Simulation summary

* monoclinic ZrO2, lanthanum atom occupying a zirconium lattice site, at the chemical-potential limit giving the lowest formation energy, Δμ(La) = -8 eV, Δμ(Zr) = -9.04 eV (elemental references): r2SCAN with HSE06 band edges (remark: not checked against measurements) defect formation energy of the +1 charge state for EF at the valence band edge 2.09 eV, defect formation energy of the -1 charge state for EF at the valence band edge 3.80 eV, formation energy (EF = Eg/2) 1.20 eV
* AlPt (space group #198), free-standing 1.03 nm thick (110) film, conduction along [1-10] at 300 K, slab of 18 atomic layers cleaved to leave Al 0.65 Å above the underlying Al/Pt plane on each face: r2SCAN (remark: not checked against measurements) width-normalized ballistic conductance 5.09 G₀/nm, ballistic conductance per unit cross-sectional area 0.381 ×10¹⁵ S/m², ballistic G/A as a fraction of the bulk value 1.95, CRTA conductivity divided by the bulk value at identical τ 1.60
* clean TiN(100), ordered monolayer of the thiol C4H10S (R-SH → RS* + ½ H2, R = butyl), 3.2 molecules/nm², 2 per cell: optB88-vdW on rev-vdW-DF2 geometries (remark: this kind of calculation missed its lab check; such changes were mostly too negative; noisy by about 0.05 eV) work-function modification Δϕ due to the coating 0.81 eV
* a Si dangling bond (backed by two O and one Si) with added H near the interface of SiO2 on Si(110), 1.4 Å into the amorphous SiO2 from interface 1: HSE06 (remark: one site in one model) net spin moment of the cell at charge 0 0.00 μ_B
* Pca2_1 HfO2 (001) slab in vacuum (6 cation layers), polar axis: c, cell area: 26 Å², positive face: N replaces O, negative face: H⁺ added, 1 of each per cell: one-shot HSE06 on r2SCAN+rVV10 orbitals and geometries (remark: not checked against measurements; sensitive to the arrangement of H; the k-mesh can miss a band edge) electron affinity from the bulk CBM at the positive polar surface 1.92 eV, EA (bulk band edge, negative polar face) 1.35 eV
* Mg–La pair (neutral atoms, isolated), lowest-energy electronic solution found, classical scattering integral over the repulsive part of the pair potential, energy as ECM: scalar-relativistic Hartree-Fock (remark: not checked against measurements) cross section for momentum transfer at an energy of 100 eV 4.43 Å², cross section for momentum transfer at an energy of 300 eV 2.39 Å², cross section for momentum transfer at an energy of 1000 eV 1.19 Å², cross section for momentum transfer at an energy of 3000 eV 0.559 Å²
* diffusion of the Si self-interstitial along the (114)[1-10] symmetric tilt grain boundary in C11b WSi2: PBEsol (remark: not checked against measurements) defect segregation energy with respect to bulk WSi2 (negative = bound) -4.13 eV
* 1,3-diisopropyltriazene adsorbed on hydroxylated α-Al2O3(0001), with 15.3 bridging OH per nm², molecular adsorption, coverage 0.73 nm⁻²: r2SCAN+rVV10 net QTAIM charge of the adsorbate 0.02 e, adsorbate-induced shift of the vacuum level 0.03 eV
* gas-phase reaction [AlMe2(OEt)]2 → 2 AlMe2(OEt): ωB97M-V//PBE0-D3(BJ) (remark: not checked against measurements) ΔH_diss at 298 K 249.3 kJ mol⁻¹, ΔrG (298 K, 1 bar) 181 kJ mol⁻¹, ΔrG (500 K, 1 bar) 134 kJ mol⁻¹, ΔrG (700 K, 1 bar) 90 kJ mol⁻¹
* rutile TiO2–SiO2 with (100) superlattice ordering, 1/3 cation-layer period, stress-free, P2/m symmetry, axes of the parent rutile cell: PBEsol (remark: not checked against measurements) lattice constant a 4.334 Å, cell parameter along the b axis 4.295 Å, cell parameter along the c axis 2.732 Å, V/f.u. 25.42 Å^3, greatest deviation of any interaxial angle from 90° 0.1 °
* amorphous In-Ga-Zn oxide (In:Ga:Zn = 2:1:1), O atom (bonded to 3 In and 1 Ga; 3.89 Å from the defect) at interstitial H (charge +1; as a hydroxyl; nearest metals In at 2.6 Å, Ga at 2.6 Å, In at 2.6 Å, Ga at 2.6 Å and In at 2.9 Å): HSE06 on r2SCAN geometries (remark: such values missed their lab check; a learned potential made the glass; includes a lasting rearrangement of the glass; the sign means little, as η is near 1) ¹⁷O quadrupolar coupling constant C_Q -1.34 MHz
* mono-H-terminated Si(111), one H per top-layer Si, etch step (*Si)3SiF + HF(g) + NH3(g) → (*Si)2SiF2 + *SiH + NH3(g) (HF breaking the Si-Si back bond, with NH3 as the proton's relay), cell area 1.15 nm²: ωB97M-V//r2SCAN+rVV10 (remark: r2SCAN+rVV10 missed its lab check on barriers; a higher saddle may lie on the way; the saddle covers only a later part of the step; the saddle covers only part of the step) backward barrier from the adsorbed product state 1.64 eV
* α-cristobalite SiO2(101) surface with 4.9 single silanol groups per nm², surface O atom (bonded to H and Si, and to Hf of the adsorbate; level with the adsorbate-free surface's top heavy atom) beside the adsorbed product of the step Hf-O-H* + HfCl4 → Hf-O-HfCl3* + HCl (earlier: HfCl4 binds at O-H and loses Cl as HCl, then H2O replaces the grafted group's Cl with OH, releasing HCl (three times)), adsorption density 0.61 nm⁻²: r2SCAN on r2SCAN+rVV10 geometries (remark: the product may have lower forms) Bader charge on O in the ground state -1.47 e, QTAIM charge of O in the presence of the core hole, including the hole's charge -0.90 e
* SnAu (space group #194), slip by 1/3[2-1-10] on (01-11), interlayer distance across the slip plane: 1.30 Å: LDA on r2SCAN geometries (remark: not checked against measurements) unstable stacking fault energy γ_usf with relaxation only normal to the slip plane 835 mJ/m²
* AlRh (space group #221), antiphase boundary on (110), fault vector 1/2[1-11], laterally relaxed away from the ideal geometry, at 2% biaxial tension in the fault plane: RPBE on r2SCAN geometries (remark: the same calculation in r2SCAN missed its lab check) planar fault energy 632 mJ/m²
* GaP, molybdenum atom occupying a gallium lattice site, q = -1, defect density 1×10²⁰ cm⁻³, without phonon-carrier scattering: r2SCAN + T-matrix and Boltzmann transport (remark: this method missed its lab check on dopants that give free carriers; the defect's scattering is probably a little low) lattice thermal conductivity (T = 300 K, boundary mean free path Λb = 20 nm) 7.43 W/(m K), lattice thermal conductivity (T = 300 K, boundary mean free path Λb = 100 nm) 19.0 W/(m K), lattice thermal conductivity (T = 300 K, boundary mean free path Λb = 1000 nm) 46.4 W/(m K)
* Cl substituting for one Ru atom at a depth of 3.0 Å in Ru(10-10): rev-vdW-DF2 z(Cl) − z(top atoms of clean surface) -3.51 Å, displacement Δr of Cl from its nominal lattice site 0.51 Å, closest chlorine–ruthenium contact distance 2.37 Å, Bader effective charge of Cl -0.43 e, largest host-lattice atomic displacement u_max 0.08 Å
* pristine RuAl(110), surface Ru atom (bonded to H, 6 Al and 4 Ru; level with the adsorbate-free surface's top heavy atom) beside intact adsorbed Ru(EtCp)2, adsorption density 1.00 nm⁻²: RPBE ΔSCF on r2SCAN+rVV10 geometries (remark: its lab check passed, but had no case like this; partly dissociated, with a bond stretched by over 18%; at best metastable, as a reacted form is lower) ruthenium 3d5/2 core-electron binding energy shift (ΔCEBE) from the same level in the substrate -0.06 eV
* aqueous-phase reaction of H2O with Si(SiH3)2(OH)-SiH3 (Si cluster model) that breaks the Si-Si bond, associative reaction in pure water with 4 more waters included explicitly: ωB97M-V/SMD//B3LYP-D4 (remark: this method missed its lab check) gas-phase electronic component of the free-energy barrier at 25 °C 150.2 kJ mol⁻¹, continuum solvation contribution to ΔG‡ at 25 °C -98.3 kJ mol⁻¹, zero-point correction to the Gibbs free energy barrier at 25 °C -2.0 kJ mol⁻¹, thermal enthalpy contribution to the Gibbs free energy of activation at 25 °C -1.9 kJ mol⁻¹, entropic component of the activation free energy (−TΔS, 25 °C) 54.1 kJ mol⁻¹
* SiCl2F2 adsorbed on Si-terminated NiSi2(111): detailed balance with unit sticking on rev-vdW-DF2 (remark: this method missed its lab check on binding energies) log10 k_des (s⁻¹) at 200 °C 13.2, log10 k_des (s⁻¹) at 300 °C 13.6, log10 k_des (s⁻¹) at 400 °C 13.9
* perovskite SrTiO3 with 1 Bi and 1 Li both substituting for Sr per 4 formula units, lowest-energy configuration found, zero stress, space group Pm, pseudocubic axes with a ≤ b ≤ c: r2SCAN+rVV10 (remark: not checked against measurements) lattice constant a 3.836 Å, cell parameter along the b axis 3.866 Å, cell parameter along the c axis 3.970 Å, V/f.u. 58.87 Å^3, average cation–anion–cation bond angle between linked octahedra 159.0 °, greatest deviation of any interaxial angle from 90° 1.2 °
* gaseous Mn(EtCp), name: (ethylcyclopentadienyl)manganese: r2SCAN-D4//ωB97X-D3(BJ) (remark: not checked against measurements) vertical electron affinity 0.28 eV, adiabatic electron affinity 0.33 eV, VDE (anion) 0.91 eV
* V2P (space group Pnma), r2SCAN structure, axes b < a < c: r2SCAN G/A (ballistic) across (001) 0.570 ×10¹⁵ S/m², G/A (ballistic) across (100) 0.676 ×10¹⁵ S/m², G/A (ballistic) across (010) 0.580 ×10¹⁵ S/m², G/A (ballistic) across (110) 0.600 ×10¹⁵ S/m², G/A (ballistic) across (101) 0.635 ×10¹⁵ S/m², G/A (ballistic) across (011) 0.579 ×10¹⁵ S/m²
* Si on Mo's site in free-standing monolayer 2H-MoSe2: HSE06 (remark: a charge is only barely stable; such values missed their lab check) (+1/0) CTL above the VBM 0.04 eV, (+1/0) CTL below the CBM 1.93 eV, CTL (+1/0) w.r.t. vacuum -5.68 eV, (-1/-2) CTL above the VBM 1.88 eV, (-1/-2) CTL below the CBM 0.09 eV, CTL (-1/-2) w.r.t. vacuum -3.84 eV